Calculated properties

trigonal Na₂Sb(AsF₆)F₆ in P312, temperature: 300 | PET-MAD, anharmonic (SCPH), on a structure that the potential relaxed and DFT didn't | static frequency of the softest supercell mode at 300 K from SCPH with an MLIP 30 1/cm | static ω of the softest cell-doubling phonon (T = 300 K, SCPH, ML potential) 30 1/cm | static frequency of the lowest-lying zone-centre optic mode, provided it is polar, at 300 K by SCPH with a machine-learning interatomic potential 45 1/cm | lattice anharmonicity σ for thermal plus zero-point displacements at 300 K by SCPH with a machine-learning force field 0.26 | vibrational free energy F_vib at T = 300 K (SCPH, ML potential) 18.4 meV per atom | dynamical stabilization temperature (SCPH, machine-learned potential) 0.0 K
tetragonal Nb₂Be in I4/mcm | r2SCAN meta-GGA | magnetic moment per atom 0.00 μ_B/atom
tetragonal PrInSn₂ in P4/mmm | DFT (PBEsol) | mean linear thermal expansion coefficient at 300 K (full QHA, PBEsol) 17.9 10⁻⁶/K | PBEsol percentage of the other modes' thermal expansion cancelled at 300 K by phonons that stiffen on expansion 0.0 % | PBEsol thermal expansion mismatch with 21 × 10⁻⁶/K (average linear coefficient at 300 K) 4.8 10⁻⁶/K
wurtzite magnesium selenide in P6₃mc | perturbation theory for the dielectric response (r²SCAN) | optical dielectric constant entering the Fröhlich polaron model 4.24